DFT results

HSE06+D3(BJ) predicts that TiPtS3Te [P3m1, no. 156] has a heat of formation of -0.9 eV per atom.
LDA predicts that LuGeNO2 [Imma, no. 74] (remark: doubtful: it includes the strain energy of another functional's geometry) has a heat of formation of -2.1 eV per atom.
r²SCAN+rVV10 predicts that VGe2I6 [C2/m, no. 12] has a heat of formation of -0.8 eV per atom.
PBEsol gives ScHfN2 [R-3m] a heat of formation of -2.1 eV per atom.
PBEsol gives SnHg2Cd2S5 [Imm2, no. 44] a heat of formation of -0.3 eV per atom.
PET-OMat-S (machine-learned potential) predicts that BaMg2P2 [Fddd] has a heat of formation of -0.9 eV per atom.
PET-OMat-S (machine-learned potential) gives cadmium diarsenide [I4_122, no. 98] a heat of formation of -0.1 eV per atom. In experiments on CdAs2 (I4122), the formation enthalpy is -4.2 kcal/mol (298 K).
PBEsol predicts that InGaAlN3 [P3m1, no. 156] has a heat of formation of -0.6 eV per atom.